WC run on tetragonal Y-Zn-In compound YZnIn2 (space group P4/mmm, tetragonal), Y-site La, 1 out of 8 finished: average DOS within approximately ±0.4 eV of the Fermi level = 0.407 states/eV per atom
r2SCAN+rVV10 run on 1T-TiS2, Ti-site Cr, 1 out of 9 finished: a-axis length = 3.399 Å, c-axis lattice parameter = 5.680 Å, average distance from the dopant site to its 6 nearest neighbors = 2.399 Å, volume change per atom = -1.744 %
DFT (PBEsol) run on monoclinic lanthanum gallium antimonide (La4GaSb) (space group C2/c, monoclinic) finished: lowest zone-centre optic mode frequency (negative when imaginary) = 39.56 1/cm
HSE06 hybrid DFT run on cubic barium bismuth oxide (Ba3BiO) (space group Pm-3m, cubic), Bi-site In, 1 out of 8 (remark: doubtful) finished: average DOS within approximately ±0.4 eV of the Fermi level = 0.491 states/eV per atom
HSEsol run on orthorhombic Ta-Au compound TaAu5(010) surface (space group Amm2, orthorhombic), 5.6 Å thin film (remark: doubtful: the cells may differ in a second way, such as a distortion that only some of them made, so their differences needn't come from the stated change) finished: average DOS within approximately ±0.2 eV of the Fermi level = 0.395 states/eV per atom
HSE12 run on Co2Pt2Ni5 (space group C2/m) (remark: doubtful: the cell isn't fully relaxed) finished: average DOS within approximately ±0.4 eV of the Fermi level = 0.272 states/eV per atom, degree of spin polarisation around EF = -21.14 %, maximum site-projected spin moment = 2.499 Bohr magnetons
HSE06 hybrid DFT run on tetragonal Mg-Ti-Zn compound MgTiZn2 (space group P4/mmm, tetragonal), Zn-site In, 1 out of 16 finished: substitution energy E_sub = 0.2 eV
HSE06 hybrid DFT run on trigonal scandium indium nitride (ScInN2) (space group P3m1, trigonal), (11-20) surface, 7.1 Å thin film finished: computed minimum vertical band gap = 2.088 eV
HSE06 hybrid DFT run on Ag5Cu4 (space group P-3m1), (10-11) surface, 9.5 Å film (remark: doubtful: it includes the strain energy of another functional's geometry) finished: specific surface energy = 0.9 J/m^2
DFT-LDA run on Y4Au3Zn (space group P4/mmm) finished: average DOS within approximately ±0.4 eV of the Fermi level = 0.750 states/eV per atom
HSE06 hybrid DFT run on monoclinic palladium selenide (Pd5Se4) (space group P2_1/c, monoclinic) (remark: doubtful: it includes the strain energy of another functional's geometry) finished: E_form = -0.4 eV per atom
r2SCAN meta-GGA run on triclinic Al4GaBP6 (space group P1, triclinic), neutral Al on the P site (site 4 of 6), 24-atom cell, chemical potentials of the pure elements finished: formation energy = 4.6 eV
r2SCAN meta-GGA run on monoclinic Pt-Ni-Cu compound PtNi2Cu3(010) surface (space group Cm, monoclinic), 6.5 Å thin film (remark: doubtful) finished: work function Φ = 4.5 eV
r2SCAN+rVV10 run on V4FeGe3 (space group I4/mcm), (101) surface, 8.5 Å film (remark: doubtful) finished: work function Φ = 4.6 eV
r2SCAN meta-GGA run on tetragonal Zr2Hf3CN4(110) surface (space group I4mm, tetragonal), 4.5 Å thin film finished: specific surface energy = 1.7 J/m^2
DFT (PBEsol) run on orthorhombic silver cobalt aluminum fluoride (Ag2CoAlF7) (space group Imma, orthorhombic) finished: maximum site-projected spin moment = 2.622 Bohr magnetons
r2SCAN meta-GGA run on orthorhombic V-Ru-Fe-Pt compound VRuFePt (space group Pmmm, orthorhombic), Pt-site Pd, 1 out of 8 (remark: doubtful) finished: substitution energy E_sub = 0.7 eV
r2SCAN meta-GGA run on Mn4Co3Ni (space group P4/mmm), (110) surface, 8.0 Å film finished: mean distance to the closest neighbouring atom = 2.451 Å, vertical distance between the film's topmost and bottommost nuclei = 6.250 Å, minimum nearest-neighbour distance = 2.415 Å
DFT-LDA run on monoclinic InSbTe3 (space group Cm, monoclinic) finished: V/N = 31 Å3/atom
HISS run on NaNpCO5 (space group Pmn21), (100) surface, 7.3 Å film finished: maximum site-projected spin moment = 1.543 Bohr magnetons
SevenNet-0 (machine-learned potential) run on rhombohedral Ag3TeSe3F (space group R3m, rhombohedral) finished: G_VRH = 4.10 GPa, VRH Young's modulus = 11.77 GPa, elastic stiffness constant C11 = 42.66 GPa, elastic stiffness constant C12 = 32.48 GPa, elastic stiffness constant C13 = 23.79 GPa, elastic stiffness constant C33 = 35.48 GPa
HSEsol run on hexagonal Zr-Rh-Co-Ga compound Zr3RhCo2Ga3(10-10) surface (space group P-62m, hexagonal), 6.0 Å thin film finished: work function Φ = 3.7 eV
DFT-LDA run on tetragonal sodium mercury tin selenide (Na2HgSnSe4) (space group I-4, tetragonal), (100) surface, 16.8 Å thin film finished: valence band maximum below the vacuum level = 5.8 eV
SOGGA run on monoclinic calcium bismuth oxide (CaBi2O4) (space group C2/m, monoclinic), (001) surface, 12.2 Å thin film finished: conduction band minimum below the vacuum level = 3.4 eV
PET-OMAD-S (machine-learned potential) run on monoclinic Hf2Ag4S4TeSe (space group Cm, monoclinic) finished: E_form = -0.7 eV per atom
HSE06 hybrid DFT run on Ti6Co5Ir (space group Immm) finished: average DOS within approximately ±0.4 eV of the Fermi level = 0.389 states/eV per atom, degree of spin polarisation around EF = 59.49 %, maximum site-projected spin moment = 1.730 Bohr magnetons
r2SCAN meta-GGA run on monoclinic Fe-Ga compound Fe5Ga(100) surface (space group C2/m, monoclinic), 13.8 Å thin film finished: mean distance to the closest neighbouring atom = 2.424 Å, vertical distance between the film's topmost and bottommost nuclei = 12.68 Å, minimum nearest-neighbour distance = 2.296 Å
DFT (PBEsol) run on orthorhombic Ir-Co-Pt compound Ir2Co4Pt (space group Imm2, orthorhombic) (remark: doubtful) finished: magnetic moment per atom = 0.7 μ_B/atom
HLE16 run on ilmenite-type LiNbO3 (space group R-3), Sn substituting for Li, 1 in 8 finished: total magnetization of the cell = 1.001 Bohr magnetons, maximum site-projected spin moment = 0.653 Bohr magnetons
r2SCAN meta-GGA run on chalcopyrite CuAlSe2 (space group I-42d), Ru substituting for Cu, 1 in 8 finished: a-axis length = 5.618 Å, c-axis lattice parameter = 11.07 Å, average distance from the dopant site to its 4 nearest neighbors = 2.517 Å, volume change per atom = 1.037 %
DFT (PBEsol) run on Co2Pd3Ni (space group Cm), Ga substituting for Ni, 1 in 6 finished: substitution energy E_sub = -1.3 eV
HSE06 hybrid DFT run on Y-Zn-Al compound Y2Zn2Al, slab cut parallel to the (100) plane, around 10 Å in thickness, indices relative to the ordered structure's axes, outermost Y exchanged for Gd finished: magnetic moment per atom = 1.1 μ_B/atom